We ran r²SCAN+rVV10 on AcInCs2Br6 (#14) and found that its energy above hull (E_hull) is 67 meV atom⁻¹, its cohesive energy of the solid is 3.58 eV/atom, its volumetric mass density is 4.33 g/cm^3 and its formation enthalpy with spin-orbit coupling is -1.880 eV/atom.